Simulation summary

amorphous InGaZnO₄ with a low mass density of 5.24 g cm⁻³, Zn atom (bonded to 4 O; 3.49 Å from the defect) at an O vacancy (charge 0; the missing O was bonded to 1 In, 1 Ga and 1 Zn; nearest metals In at 1.4 Å, Ga at 1.4 Å, Zn at 2.6 Å, Zn at 3.4 Å and Zn at 3.5 Å) by r²SCAN (remark: not checked against measurements; a learned potential made the glass; with the core hole its sign may differ) => initial-state contribution to the Zn 1s binding energy shift from the average over Zn atoms in the defect-free film 0.19 eV, initial-state Zn 1s core-level shift (CLS) from the same atom's binding energy in the pristine structure 0.12 eV